Computed values

* monoclinic Hf5CN4 (space group C2/m, monoclinic), -0.5% uniaxial strain along [010]: DFT (PBE) volume per atom 11.8 A^3/atom